Calculated properties

DD-PBE0 on HSE06 geometries predicts that the point defect Zr_Al in AlN (charge 0, spin 1/2, about Cs symmetry, nucleus: N with 3 Al at 1.85 to 1.87 Å and 1 Zr at 2.13 Å, 2.13 Å from the atom with the most spin) (remark: the sign means little, as η is near 1) has a CQ(¹⁴N) of 0.58 MHz.

r2SCAN on HSE06 geometries predicts that Cu on B's site in BN (space group F-43m) (charge 0, spin 1, about C2v symmetry, nucleus: N with 4 B at 1.55 to 1.57 Å, 3.98 Å from the atom with the most spin, mean of 2 alike) has a CQ(¹⁴N) of -0.12 MHz and a Voronoi spin population of the atom of 0.029 electrons.

r2SCAN on HSE06 geometries gives Cd_Ga–B_Ga in GaN (charge 0, spin 1/2, about C1 symmetry, nucleus: N with 1 B at 1.61 Å, 2 Ga at 2.03 to 2.04 Å and 1 Cd at 2.35 Å, with the most spin) a CQ(¹⁴N) of 2.93 MHz and a Voronoi spin population of the atom of 0.541 electrons.

r2SCAN on HSE06 geometries predicts that Al on Si's site next to P on Si's site in Si2N2O (space group Cmc21) (charge -1, spin 1/2, about C1 symmetry, nucleus: N with 1 P at 1.71 Å and 2 Si at 1.73 to 1.74 Å, 1.71 Å from the atom with the most spin) (remark: this charge is never the stable one) has a CQ(¹⁴N) of -3.00 MHz and a Voronoi spin population of the atom of 0.030 electrons.